Calculated properties

PBEsol on r²SCAN geometries run on hafnium(IV) oxide, primary knock-on oxygen atom, monoclinic baddeleyite structure, axes a < b < c, β = 99°, bonded to 4 Hf, 192-atom cell at 0 K, kicked along [1 0.07 0.37], 61° from pointing at a bonded neighbour, on a line that passes 0.9 Å from the O atom 2.8 Å ahead, one trajectory after a recoil of 27.1 eV (remark: not checked against measurements) finished: energy stored in the relaxed damage = 4.90 eV
ωB97M-V/SMD//B3LYP-D4 run on the first intermediate in the aqueous cleavage of the Si-Si bond of Si(SiH3)2(OH)-SiH3 (a cluster model of silicon) by two HF, 3 further explicit waters, etchant at 1 mol/L, its parts already together, associative path; at this point: adduct finished: Si-Si Wiberg bond order (bond to the leaving group) = 0.83, intrinsic atomic orbital charge on the central Si = 0.69 e, intrinsic atomic orbital charge on the leaving Si = 0.19 e, Si-F Wiberg bond order (new bond) = 0.28
PBE0-D3(BJ)//ωB97M-V run on gas-phase reaction AlCl3 + H2S → AlCl2(SH) + HCl (remark: not checked against measurements; the saddle lies below the separated products; the barrier from the reactants' complex may be much higher) finished: activation enthalpy at 298 K (one step, from separated reactants) = -6.3 kJ/mol
ωB97M-V//ωB97X-D3(BJ) run on gaseous IrH(PF3)3, name: hydridotris(trifluorophosphine)iridium finished: Ir 5d share of the orbital emptied by vertical ionization = 79 %, Ir 6s share of the orbital emptied by vertical ionization = 14 %, root-mean-square radius of the orbital emptied by vertical ionization = 1.3 Å
DFT-r2SCAN run on amorphous In-Ga-Zn oxide (In:Ga:Zn = 1:3:2), H atom (neighbours Zn at 1.94 Å (which has 4 O), In at 2.17 Å (5 O); nearest O at 2.21 and 2.25 Å) with the most spin in its sphere at interstitial H (charge 0; as H on metal; nearest metals Zn at 1.9 Å, In at 2.2 Å, Ga at 2.2 Å, Ga at 3.1 Å and Ga at 3.3 Å) (remark: a learned potential made the glass; the structure isn't a minimum in HSE06; this form is never the stable one in HSE06) finished: net s spin on the atom (in its PAW sphere) = 0.264 electrons
HISS run on oxygen vacancy in amorphous Ga–Zn–O (Ga:Zn = 1:1), 162-atom sample no. 3, Fermi level at the conduction band minimum, against ½O2 (remark: a learned potential made the glass; not checked against measurements) finished: formation energy at the most stable site (charge +2) = 4.13 eV, formation energy at the most stable site (charge 0) = 3.04 eV
r²SCAN+rVV10 run on (Bi, F) co-doped rutile TiO2 with 1 Bi replacing Ti and 1 F replacing O in 8 formula units, lowest arrangement found, stress-free, space group Cm (remark: not checked against measurements) finished: share of O in the valence band edge = 0.59, share of Bi in the valence band edge = 0.25, share of Ti in the valence band edge = 0.15, share of Ti in the conduction band edge = 0.95
rev-vdW-DF2//r²SCAN+rVV10 run on bare Mo(110), full inhibitor layer of pivalic acid (bound by tBuCOOH → C5H9O* + O* + ½ H2), 1.54 nm² cell, 2.6 molecules per nm² (remark: r2SCAN+rVV10 missed its lab check on layers' densities and losses; the first product reacted further) finished: mean reaction energy per molecule = -3.75 eV, reaction energy of putting back the most weakly held molecule = -3.48 eV
r²SCAN+rVV10 run on (110) face of zinc-blende ZnS covered with one H2S per outermost zinc atom, with one in three molecules dissociated into SH and H, band of the rock of SH2 bonded to Zn (mixed with the bend of SH bonded to Zn; the lower in wavenumber of 2 such; 3 modes per cell), 1.2 nm² cell finished: harmonic wavenumber (intensity-weighted mean) = 596 cm-1, harmonic wavenumber with D in place of H = 428 cm-1
scalar-relativistic CCSD(T) run on two-atom system of uncharged H and Ru in free space, lowest electronic state found, relative to the separate atoms (remark: not checked against measurements) finished: interaction energy (0.25 Å apart) = 581.3 eV, interaction energy (0.3 Å apart) = 401.2 eV, interaction energy (0.35 Å apart) = 284.9 eV, interaction energy (0.4 Å apart) = 204.7 eV, interaction energy (0.45 Å apart) = 148.2 eV, interaction energy (0.5 Å apart) = 108.0 eV
r²SCAN on HSE06 geometries run on InGaZnO4 [P2/m], Si on Ga's site next to a vacancy of Zn, Ga and Zn ordered in rows, charge 0, spin 1/2, about C1 symmetry, nucleus: O with 3 In at 2.09 to 2.10 Å, 3.07 Å from the atom with the most spin (remark: this charge is never the stable one) finished: quadrupole coupling eQVzz/h of ¹⁷O = 2.92 MHz, net spin on the atom (in its Voronoi cell) = 0.063 electrons
LAK + Boltzmann transport with a constant mean free path run on OsScGe [P-62m, No. 189], r2SCAN structure (remark: not checked against measurements) finished: transverse orbital magnetoresistance Δρ/ρ (averaged over three axes, with field times mean free path at 100 T nm) = 0.80 %, transverse orbital magnetoresistance Δρ/ρ (averaged over three axes, with field times mean free path at 1000 T nm) = 44 %, longitudinal orbital magnetoresistance Δρ/ρ (averaged over three axes, with field times mean free path at 100 T nm) = 0.53 %, longitudinal orbital magnetoresistance Δρ/ρ (averaged over three axes, with field times mean free path at 1000 T nm) = 25 %
ωB97M-V//ωB97X-D3(BJ) run on gas-phase reaction Al(CH3CH(CH3)O)(CH3)2 + cyclo[OSiH2OSiH2OSiH2OSiH2] → Al(OSiH2OSiH2OSiH2OSiH2CH3)(CH3CH(CH3)O)(CH3), second reactant: a molecular model of a siloxane ring of four Si; surface modeled: silica (remark: not checked against measurements; the new group bends back onto the metal, which a surface may not allow) finished: reaction enthalpy at 298 K = -141.4 kJ/mol, Gibbs energy of reaction at 100 °C and 1 bar = -56.7 kJ/mol, Gibbs energy of reaction at 200 °C and 1 bar = -34.8 kJ/mol, Gibbs energy of reaction at 300 °C and 1 bar = -13.3 kJ/mol, Gibbs energy of reaction at 400 °C and 1 bar = 7.9 kJ/mol
HSE06 on r²SCAN geometries run on a-InGaZnO (In:Ga:Zn = 2:1:2), In atom (neighbours O at 2.02, 2.10, 2.20, 2.37 and 2.42 Å; nearest metal Zn at 3.15 Å; 2.07 Å from the defect) at an O vacancy (charge +2; the missing O was bonded to 2 In and 1 Zn; nearest metals In at 2.1 Å, In at 2.4 Å, Zn at 2.7 Å, Ga at 3.1 Å and Zn at 3.4 Å) (remark: such values missed their lab check, which had only other elements; a learned potential made the glass) finished: quadrupole coupling C_Q of ¹¹⁵In = -342 MHz, field-gradient asymmetry η = 0.65
r²SCAN+rVV10 on r²SCAN geometries run on excess Pb atom dissolved in fluorosilicate glass (SiOF) at 7% F, mean over cells' lowest sites (remark: not checked against measurements; the glass is a bond-switching model) finished: transition level above valence band (+2/+1) = 2.43 eV, transition level above valence band (+1/0) = 4.29 eV
DD-r²SCAN run on alpha-quartz silicon(IV) oxide [P3221, No. 154], Pt atom occupying a Si lattice site (Pt_Si), net spin 1 μB at charge +1 and 2 μB at charge 0 (remark: the spin is unsure) finished: mass-weighted displacement ΔQ between the charge states (+1/0) = 3.84 amu^½ Å, largest displacement of an atom between the charge states (+1/0) = 0.32 Å
HSE06-D3(BJ) on r²SCAN+rVV10 geometries run on anti-aligned PtSe2-on-GaSe bilayer in the AbbA CbA registry, sites lettered from the bottom, anions in capitals, strained to a common lattice (remark: not checked against measurements) finished: electrostatic potential step (vacuum above minus below) = -153.8 mV
DFT-r2SCAN run on amorphous indium zinc oxide with an atomic In:Zn ratio of 1:1, Zn atom (bonded to 4 O at 1.97 to 2.05 Å), defect-free, quenched sample 4 (remark: such values missed their lab check; a learned potential made the glass; the sign means little, as η is near 1) finished: quadrupole coupling C_Q of ⁶⁷Zn = 12.8 MHz, field-gradient asymmetry η = 0.96
r²SCAN+rVV10 run on fluorinated β-Ga2O3(010), θ(F) = 11.6 nm⁻², reaction GaCl* + F* + HCl(g) → GaCl2* + HF(g) at a top Ga atom (originally bonded to 3 F and 2 O), 1.37 nm² cell (remark: not checked against measurements; a state may be metastable; the surface is metastable, as it has a lower form) finished: reaction energy of the ligand's uptake = 0.00 eV
DFT (LDA) run on Hf0.5Zr0.5O2 (polar orthorhombic Pca2₁) doped with Ga on 6.25% of the cation sublattice and charge-balanced by vacancies on 1.56% of O sites, (111) film at +1% biaxial strain, one quasi-random Hf15Zr15Ga2O63 cell (remark: not checked against measurements) finished: lattice constant a = 5.211 Å, lattice constant b = 4.999 Å, lattice constant c = 5.021 Å
DFT-r2SCAN run on Co interstitial in a-SiO2, charge +2, Fermi level at mid-gap, mean over cells' lowest sites (remark: not checked against measurements; a learned potential made the glass) finished: solution energy (against bulk Co) = 3.87 eV, solution energy (against a free Co atom) = -0.76 eV
r²SCAN-D4/SMD//B3LYP-D4 run on the aqueous cleavage of the Nb-N bond of NbO(OH)2-NHNbO(OH)2 (a cluster model of the oxidised surface of a nitride of Nb) by H2O2 (keeping its O-O bond), 3 further explicit waters, etchant at 1 mol/L, a path on which the metal first binds the new group (remark: this method missed its lab check; rough, as its top isn't a saddle; the metal has fewer neighbors than in many solids, so may react far more easily than its film; the metal may hold too few waters; ωB97M-V's barriers on metals are below measured ones; forms with a further bridge, which can be much lower, were left out) finished: Gibbs energy barrier at 25 °C (largest rise from the reactants or any minimum reached first, even off the path) = 42.7 kJ/mol, log10 of the Eyring rate per bond in s⁻¹ (25 °C, 1 mol/L of etchant) = 5.3
r²SCAN+rVV10 run on amorphous Al2O3 with 7.2 OH per nm², bis(cyclopentadienyl)dihydridomolybdenum adsorbed on a full inhibitor layer of acetylacetone (enol) (bound by Hacac + OH* → C5H7O2* + H2O; 3.6 per nm²), 1.11 nm² cell (remark: one patch of a glass that a learned potential made; the slab has a lower form) finished: shortest distance from the molecule's H to an inhibitor's H = 2.19 Å, height of the precursor's Mo above the undisturbed layer's top heavy atom = 2.4 Å, net Bader charge of the adsorbed molecule = 0.00 e
DFT-r2SCAN run on elemental silicon [Fd-3m, No. 227], in compression along [100], other stresses relaxed finished: true compressive stress (at 24% compressive strain) = 13.3 GPa, true compressive stress (at 26% compressive strain) = 12.8 GPa